Calculations on NbVO4 (P21/c, No. 14) with r²SCAN+U, with HSE06's ε∞ yield a highest zone-centre vibrational frequency including the LO shift of 833 cm-1 and a largest principal refractive index of 2.47.
With r²SCAN, with HSE06's ε∞, we obtain for CdNpO4 (C2/m) a highest zone-centre vibrational frequency including the LO shift of 720 cm-1 and a zero-frequency birefringence of 1.298.
Calculations on Fe3Al2Si3O12 (Ia-3d) with r²SCAN+U, with HSE06's ε∞ yield a highest zone-centre vibrational frequency including the LO shift of 1041 cm-1.
Calculations on γ-CoV2O6 (P-1) with r²SCAN+U, with HSE06's ε∞ yield a highest zone-centre vibrational frequency including the LO shift of 1024 cm-1.
Calculations on V3MoO6 (R3, No. 146) with r²SCAN+U, with HSE06's ε∞ yield a highest zone-centre vibrational frequency including the LO shift of 697 cm-1 and a largest principal refractive index of 2.65.
Calculations on Tl2V3O8 (P4bm, No. 100) with r²SCAN+U, with HSE06's ε∞ yield a highest zone-centre vibrational frequency including the LO shift of 1046 cm-1 and a largest principal refractive index of 1.99.
Calculations on MgMo2O4 (Fd-3m, No. 227) with r²SCAN+U, with HSE06's ε∞ yield a highest zone-centre vibrational frequency including the LO shift of 651 cm-1.
Calculations on KGdCuO3 (C2/m, No. 12) with r²SCAN+U, with HSE06's ε∞ yield a highest zone-centre vibrational frequency including the LO shift of 679 cm-1.